Computed values

LiAgC2 in P-6m2 by DFT-PBEsol -> hole effective mass m_h* harmonically averaged over directions 1.287 mₑ, shear modulus (VRH average) 20.06 GPa, VRH-averaged elastic modulus E 52.39 GPa, elastic constant C11 34.11 GPa, elastic constant C12 21.05 GPa